Simulation summary

1. AgGaAl5 (space group P4/mmm), substitutional mercury impurity at the gallium site (Hg_Ga), sublattice concentration 1/4: WC DOS near E_F (about ±0.4 eV) 0.393 states/eV per atom
2. Rb2FeI4 (space group P21), neutral iodine vacancy (V_I) (site 1 of 4), 28-atom host supercell: hybrid DFT (HSE06) (remark: doubtful) computed width of the largest electronic gap close to E_F 0.995 eV
3. Hf4MoPd3 (space group P4/mmm): DFT (PBEsol) V/N 17.7 Å³ per atom
4. Sr3Ir4Ga4 (space group I-42m): hybrid DFT (HSE06) DOS near E_F (about ±0.4 eV) 0.457 states/eV per atom
5. Sc4Ru3Pd (space group P4/mmm), neutral ruthenium vacancy (V_Ru) (site 1 of 3), 32-atom simulation cell, with respect to the elemental phases: hybrid DFT (HSE06) (remark: doubtful: it includes the strain energy of another functional's geometry) defect formation energy 2.42 eV
6. MgTiN2 (space group R-3m), (10-10)-oriented surface, 5.2-Å-thick slab: DFT (r2SCAN) surface energy σ 2.95 J m⁻²
7. Zr2InAl (space group I-4m2), substitutional titanium impurity at the zirconium site (Ti_Zr) (site 1 of 2), sublattice concentration 1/18: r2SCAN+D3(BJ) DOS near E_F (about ±0.4 eV) 0.573 states/eV per atom
8. Cs6Na3Ir3O2Cl16 (space group P1), near pair: DFT (LDA) total spin magnetic moment of the cell 2 μB, largest local magnetic moment (spin contribution) 0.876 μB